Calculated properties

Within B2GP-PLYP-D3(BJ)//ωB97X-D3(BJ), the gas-phase dissociative electron attachment e⁻ + As(NH2)(NHtBu)2 → As(NH2)(NHtBu)⁻ + NHtBu (remark: not checked against measurements) is found to have a minimum energy thermochemically required for the reaction at 0 K of 2.07 eV.